Simulation summary

Task: estimate the evGW0 from r2SCAN result for Sr2Zn2As3 (space group C2/m).
Answer: least direct gap by evGW0 0.95 eV

Q: What does anisotropic Eliashberg theory in r2SCAN give for Sc2PbC MAX phase?
A: The superconducting temperature by anisotropic Eliashberg theory in r2SCAN is 0.8 K.

Q: What does r2SCAN give for cubic perovskite KBiO3?
A: The energy of formation is -1.2 eV/atom.

Q: What does r2SCAN give for Y3ScS2 (space group No. 99)?
A: The net moment is 0.0 μB/atom.